Computed values

| Crystal | Space group | System | Functional | Result |
|---|---|---|---|---|
| In3SbTe2 | Immm | - | PBEsol with spin–orbit coupling | λe-ph 0.41; Σλ_ν/λ for the three lowest phonon branches (ν = 1–3) 17 %; superconducting critical temperature Tc 0.22 K; superconducting Tc from anisotropic theory 0.22 K; critical temperature Tc estimated with McMillan's equation 0.25 K; Allen-Dynes superconducting critical temperature 0.25 K |
| HfOSe | No. 198 | hole carriers | HSE06 with spin–orbit coupling | thermopower at 300 K for a doping level of 1e+18 cm⁻³ 518 μV K⁻¹; thermopower at 300 K for a doping level of 1e+19 cm⁻³ 322 μV K⁻¹; thermopower at 300 K for a doping level of 1e+20 cm⁻³ 142 μV K⁻¹; thermopower at 300 K for a doping level of 1e+21 cm⁻³ 39 μV K⁻¹ |